Calculated properties

Compound; Space group; System; Method; Result
LaScFe2O6; R32; -; DFT-PBEsol; "ρ 6.144 g/cm3; average nearest-neighbour interatomic distance 1.984 Å; cell parameter a 5.335 Å; c-axis length 12.88 Å; Sc-site bond length averaged over the 3 nearest neighbours 2.064 Å"
Cs2KLiCl4; P4mm; -; PET-OMat-S (machine-learned potential); "elastic modulus C44 3.04 GPa; ν (Hill average) 0.346; longitudinal wave speed cL in a polycrystal 2.516 km s⁻¹; polycrystalline transverse sound velocity 1.221 km s⁻¹; elastic Debye temperature θD 123.1 K"
tetragonal PbZnSnSe4; I-4, tetragonal; uniaxial strain ∥ [001]: +2%; DFT (r2SCAN); calculated Eg (direct) 1.419 eV
cubic Al4SbAs3; P-43m, cubic; +1.5% biaxial strain parallel to (001); HSE06@PBE; calculated Eg (direct) 1.237 eV